Computed values

[G0W0@ωB97X-D3(BJ)//ωB97X-D3(BJ)] gaseous TiCp(OMe)2, name: (cyclopentadienyl)dimethoxotitanium (remark: not checked against measurements): electron binding energy of occupied level 7, numbered downward from the highest with degenerate levels taken together = 13.3 eV, electron binding energy of occupied level 8, numbered downward from the highest with degenerate levels taken together = 13.5 eV, electron binding energy of occupied level 9, numbered downward from the highest with degenerate levels taken together = 13.9 eV, electron binding energy of occupied level 10, numbered downward from the highest with degenerate levels taken together = 14.9 eV, electron binding energy of occupied level 11, numbered downward from the highest with degenerate levels taken together = 14.9 eV, electron binding energy of occupied level 12, numbered downward from the highest with degenerate levels taken together = 15.0 eV
[G0W0@ωB97X-D3(BJ)//ωB97X-D3(BJ)] gaseous Mo(PF3)4, name: tetrakis(trifluorophosphine)molybdenum (remark: not checked against measurements): electron binding energy of occupied level 7, numbered downward from the highest with degenerate levels taken together = 15.9 eV, electron binding energy of occupied level 8, numbered downward from the highest with degenerate levels taken together = 16.5 eV, electron binding energy of occupied level 9, numbered downward from the highest with degenerate levels taken together = 17.1 eV, electron binding energy of occupied level 10, numbered downward from the highest with degenerate levels taken together = 17.6 eV, electron binding energy of occupied level 11, numbered downward from the highest with degenerate levels taken together = 18.2 eV, electron binding energy of occupied level 12, numbered downward from the highest with degenerate levels taken together = 19.0 eV
[G0W0@ωB97X-D3(BJ)//ωB97X-D3(BJ)] gaseous V(NMe2)2, name: bis(dimethylamido)vanadium (remark: not checked against measurements): electron binding energy of occupied level 7, numbered downward from the highest with degenerate levels taken together = 8.3 eV, electron binding energy of occupied level 8, numbered downward from the highest with degenerate levels taken together = 10.6 eV, electron binding energy of occupied level 9, numbered downward from the highest with degenerate levels taken together = 11.0 eV, electron binding energy of occupied level 10, numbered downward from the highest with degenerate levels taken together = 11.1 eV, electron binding energy of occupied level 11, numbered downward from the highest with degenerate levels taken together = 13.0 eV, electron binding energy of occupied level 12, numbered downward from the highest with degenerate levels taken together = 13.7 eV
[G0W0@ωB97X-D3(BJ)//ωB97X-D3(BJ)] gaseous CrO2I2, name: diiododioxochromium (remark: not checked against measurements): electron binding energy of occupied level 7, numbered downward from the highest with degenerate levels taken together = 12.4 eV, electron binding energy of occupied level 8, numbered downward from the highest with degenerate levels taken together = 14.0 eV, electron binding energy of occupied level 9, numbered downward from the highest with degenerate levels taken together = 14.6 eV, electron binding energy of occupied level 10, numbered downward from the highest with degenerate levels taken together = 15.2 eV, electron binding energy of occupied level 11, numbered downward from the highest with degenerate levels taken together = 15.4 eV, electron binding energy of occupied level 12, numbered downward from the highest with degenerate levels taken together = 21.6 eV
[G0W0@ωB97X-D3(BJ)//ωB97X-D3(BJ)] gaseous ZrCl2Br2, name: dibromodichlorozirconium (remark: not checked against measurements): electron binding energy of occupied level 7, numbered downward from the highest with degenerate levels taken together = 12.9 eV, electron binding energy of occupied level 8, numbered downward from the highest with degenerate levels taken together = 13.6 eV, electron binding energy of occupied level 9, numbered downward from the highest with degenerate levels taken together = 23.9 eV, electron binding energy of occupied level 10, numbered downward from the highest with degenerate levels taken together = 24.8 eV, electron binding energy of occupied level 11, numbered downward from the highest with degenerate levels taken together = 38.9 eV
[G0W0@ωB97X-D3(BJ)//ωB97X-D3(BJ)] gaseous dmap, name: 1-dimethylamino-2-propoxyl radical (remark: not checked against measurements): electron binding energy of occupied level 7, numbered downward from the highest with degenerate levels taken together = 13.0 eV, electron binding energy of occupied level 8, numbered downward from the highest with degenerate levels taken together = 13.3 eV, electron binding energy of occupied level 9, numbered downward from the highest with degenerate levels taken together = 13.6 eV, electron binding energy of occupied level 10, numbered downward from the highest with degenerate levels taken together = 14.0 eV, electron binding energy of occupied level 11, numbered downward from the highest with degenerate levels taken together = 14.1 eV, electron binding energy of occupied level 12, numbered downward from the highest with degenerate levels taken together = 14.4 eV
[G0W0@ωB97X-D3(BJ)//ωB97X-D3(BJ)] gaseous BHEt, name: ethylhydridoboron (remark: not checked against measurements): electron binding energy of occupied level 7, numbered downward from the highest with degenerate levels taken together = 15.6 eV, electron binding energy of occupied level 8, numbered downward from the highest with degenerate levels taken together = 15.9 eV, electron binding energy of occupied level 9, numbered downward from the highest with degenerate levels taken together = 16.5 eV, electron binding energy of occupied level 10, numbered downward from the highest with degenerate levels taken together = 21.0 eV, electron binding energy of occupied level 11, numbered downward from the highest with degenerate levels taken together = 24.5 eV
[G0W0@ωB97X-D3(BJ)//ωB97X-D3(BJ)] gaseous MoCp(NH2), name: amido(cyclopentadienyl)molybdenum (remark: not checked against measurements): electron binding energy of occupied level 7, numbered downward from the highest with degenerate levels taken together = 9.6 eV, electron binding energy of occupied level 8, numbered downward from the highest with degenerate levels taken together = 10.0 eV, electron binding energy of occupied level 9, numbered downward from the highest with degenerate levels taken together = 12.1 eV, electron binding energy of occupied level 10, numbered downward from the highest with degenerate levels taken together = 13.1 eV, electron binding energy of occupied level 11, numbered downward from the highest with degenerate levels taken together = 13.7 eV, electron binding energy of occupied level 12, numbered downward from the highest with degenerate levels taken together = 13.9 eV
[G0W0@ωB97X-D3(BJ)//ωB97X-D3(BJ)] gaseous Si(SiH3)F3, name: trifluoro(silyl)silane: electron binding energy of occupied level 7, numbered downward from the highest with degenerate levels taken together = 18.2 eV, electron binding energy of occupied level 8, numbered downward from the highest with degenerate levels taken together = 19.1 eV
[G0W0@ωB97X-D3(BJ)//ωB97X-D3(BJ)] gaseous HfCp(NMe2)2, name: (cyclopentadienyl)bis(dimethylamido)hafnium (remark: not checked against measurements): electron binding energy of occupied level 7, numbered downward from the highest with degenerate levels taken together = 12.7 eV, electron binding energy of occupied level 8, numbered downward from the highest with degenerate levels taken together = 13.1 eV, electron binding energy of occupied level 9, numbered downward from the highest with degenerate levels taken together = 13.4 eV, electron binding energy of occupied level 10, numbered downward from the highest with degenerate levels taken together = 13.7 eV, electron binding energy of occupied level 11, numbered downward from the highest with degenerate levels taken together = 14.7 eV, electron binding energy of occupied level 12, numbered downward from the highest with degenerate levels taken together = 15.2 eV
[G0W0@ωB97X-D3(BJ)//ωB97X-D3(BJ)] gaseous RuOCl4, name: tetrachlorooxoruthenium (remark: not checked against measurements): electron binding energy of occupied level 7, numbered downward from the highest with degenerate levels taken together = 13.6 eV, electron binding energy of occupied level 8, numbered downward from the highest with degenerate levels taken together = 14.3 eV, electron binding energy of occupied level 9, numbered downward from the highest with degenerate levels taken together = 15.2 eV, electron binding energy of occupied level 10, numbered downward from the highest with degenerate levels taken together = 17.0 eV, electron binding energy of occupied level 11, numbered downward from the highest with degenerate levels taken together = 17.4 eV, electron binding energy of occupied level 12, numbered downward from the highest with degenerate levels taken together = 25.1 eV
[G0W0@ωB97X-D3(BJ)//ωB97X-D3(BJ)] gaseous Ir(iPr-amd)(CO), name: carbonyl(N,N'-diisopropylacetamidinato)iridium (remark: not checked against measurements): electron binding energy of occupied level 7, numbered downward from the highest with degenerate levels taken together = 11.7 eV, electron binding energy of occupied level 8, numbered downward from the highest with degenerate levels taken together = 12.6 eV, electron binding energy of occupied level 9, numbered downward from the highest with degenerate levels taken together = 12.9 eV, electron binding energy of occupied level 10, numbered downward from the highest with degenerate levels taken together = 13.2 eV, electron binding energy of occupied level 11, numbered downward from the highest with degenerate levels taken together = 13.7 eV, electron binding energy of occupied level 12, numbered downward from the highest with degenerate levels taken together = 14.4 eV